Calculated properties

r2SCAN+U shifted to the HSE06 gap gives LiFeWO4Cl (P21/m) a refractive index along the b axis at 589 nm of 1.90, a refractive index at 589 nm for light polarized at 24° to a of 1.92 and a refractive index at 26° from [001] at a wavelength of 589 nm of 1.95.
r2SCAN+rVV10 shifted to the HSE06 gap predicts that triclinic YPSe2S2 (No. 2) has a refractive index at 28° from [001] at a wavelength of 589 nm of 2.46, a n(589 nm) at 31° from the b axis of 2.59 and a refractive index at 589 nm for light polarized at 13° to a of 2.67.
r2SCAN+rVV10 shifted to the HSE06 gap gives triclinic C19H15N3O2 (No. 2) a refractive index at 589 nm for light polarized at 44° to a of 1.66, a n(589 nm) at 51° from the b axis of 2.13 and a refractive index at 32° from [001] at a wavelength of 589 nm of 2.26.
r2SCAN shifted to the HSE06 gap predicts that tetragonal PbTiO4 (No. 109) has a real part of the refractive index at 589 nm with the electric field perpendicular to c of 2.47 and a RI at 589 nm (along c) of 2.69.